{"compound": "HfZrS₂Se₂", "space_group": "P3m1", "system": "arsenic atom occupying a sulfur lattice site (AsS) (next to 3 Hf), 1 in 8", "method": "r2SCAN+rVV10", "remark": "doubtful: it includes the strain energy of another functional's geometry", "substitution energy E_sub [eV]": 2.91}
{"compound": "GaS", "system": "indium atom occupying a gallium lattice site (InGa) in a sheet, 1 in 18", "method": "DFT (PBE)", "substitution energy E_sub [eV]": 0.33}